Task: estimate the DFT-LDA result for AlSBr in P3m1 (remark: doubtful: it includes the strain energy of another functional's geometry).
Answer: ΔE (vs. P21/m phase) -4.03 meV atom⁻¹

Q: What does DFT-LDA give for CoRhAs2 in P-3m1 (remark: doubtful: it includes the strain energy of another functional's geometry)?
A: The ΔE (vs. P21/m phase) is 52.64 meV atom⁻¹.

Q: What does LAK give for La2NiCu in Amm2 (remark: doubtful: it includes the strain energy of another functional's geometry)?
A: The ΔE (vs. P21/m phase) is 6.21 meV atom⁻¹.

Q: What does PBE0 give for SrScAgTe3 in C2/m (remark: doubtful: it includes the strain energy of another functional's geometry)?
A: The ΔE (vs. P21/m phase) is 45.66 meV atom⁻¹.

Task: estimate the HSE06 hybrid DFT result for CsKMgPb in Amm2 (remark: doubtful: it includes the strain energy of another functional's geometry).
Answer: ΔE (vs. P21/m phase) 11.81 meV atom⁻¹

Q: What does WC give for AuSn2Bi in R-3m (remark: doubtful: it includes the strain energy of another functional's geometry)?
A: The ΔE (vs. P21/m phase) is 81.14 meV atom⁻¹.